DFT results

Cu1 Mg3 Sc4 in P4/mmm / MACE-MPA-0 (machine-learned potential) / E_f -0.08 eV/atom
Al8 Ni1 in I4/mmm, silicon incorporated on the aluminum sublattice (next to 11 Al and 1 Ni), 1 in 24 / DFT-r2SCAN / cell parameter a 8.323 Å / unit-cell edge length c 3.874 Å / average of the 12 shortest interatomic distances from the doping site 2.781 Å / per-atom volume change ΔV/V_0 -0.639 %
Au1 Ni1 (110) surface in P4/nmm, 8.0 Å film / DFT-HSE06 / calculated band gap E_g 0.00 eV
NaCl-type ThN (001) surface, 7.7 Å film / DFT-r2SCAN / average distance from each atom to its closest neighbor 2.522 Å / geometric slab thickness excluding atomic radii 5.131 Å / shortest interatomic contact 2.478 Å
Co2 Ge1 Mn2 Si1 (11-20) surface in P-6m2, 7.9 Å film / MACE-MPA-0 (machine-learned potential) / E_surf 1.78 J/m2
Ta2 W1 (001) surface in I4/mmm, 14.6 Å film / DFT-PBEsol / E_vac − E_F 4.09 eV
InGa2BAs4 in R3m, (11-20) surface, 3.9 Å film / DFT-PBEsol / electron affinity (EA) 3.77 eV
LaYIn6 in P4/mmm, Tl substituting for In (next to 8 In, 2 La and 2 Y), 1 in 24 / PET-MAD-S 1.6 (machine-learned potential) / energy of substitution 0.27 eV
Ag1 Ba2 O6 Sb1 (100) surface in I4/m, 5.6 Å film / DFT-r2SCAN / ionisation energy 5.50 eV
Ag1 In1 La4 (110) surface in P4/mmm, 8.3 Å film / HSEsol / calculated band gap E_g 0.00 eV
Au1 Ni1 Sn6 (100) surface in C2/m, 9.4 Å film / DFT-r2SCAN / E_surf 0.59 J/m2
Ti5O in C2/c, neutral Ti vacancy (site 1 of 3), 36-atom cell, Ti-rich / SevenNet-l3i5 (machine-learned potential) / E_f 1.37 eV
Ti3PdAl2 in Cmmm / DFT-PBEsol / average DOS within approximately ±0.2 eV of the Fermi level 0.885 states/eV per atom / G_H 54.33 GPa / Young's modulus E in the Hill approximation 143.8 GPa / VRH Poisson's ratio 0.323 / v_L (polycrystal) 6.174 km s⁻¹ / transverse elastic wave velocity in the polycrystal 3.154 km s⁻¹
In7 Sn5 in Pmm2, zinc incorporated on the tin sublattice (next to 6 In and 6 Sn), 1 in 15 / DFT-r2SCAN / average DOS within approximately ±0.4 eV of the Fermi level 0.441 states/eV per atom
Mo2 Nb6 Ta1 (100) surface in C2/m, 9.7 Å film / PET-OMat-S (machine-learned potential) / E_surf 2.62 J/m2
Au2 F8 Mg1 in C2/m, 2D form, 2 layers / HSE06+D3 / ionisation energy 9.58 eV